Calculated properties

DFT (PBE) predicts that BiGaO3 (P63/mmc, #194) has a static k value of 41.2.